HSE06 with spin–orbit coupling run on La2GeI2 in P-3m1 finished: undoped thermopower at 300 K with ∇T along a = -568 μV/K, undoped thermopower at 600 K with ∇T along a = -326 μV/K, undoped thermopower at 900 K with ∇T along a = -232 μV/K, intrinsic Scc(300 K) = -889 μV/K, intrinsic Scc(600 K) = -528 μV/K, intrinsic Scc(900 K) = -375 μV/K
r2SCAN with spin–orbit coupling run on Zr2TiPd4As4 in No. 6 (remark: The undoped crystal's own electrons and holes change the coefficient by 10 μV/K or more up to 10²⁰ per cm³ at 300 K, up to 10²¹ at 600 K and up to 10²¹ at 900 K, and the second set's often at heavier doping and lower temperature too. Those values, of which some even have their sign reversed, hang on the overlap, and on giving electrons and holes the same relaxation time. r2SCAN can close a real gap. HSE06 gives these bands no gap) finished: S (undoped, 300 K) = -3 μV/K, S (undoped, 600 K) = 1 μV/K, S (undoped, 900 K) = 6 μV/K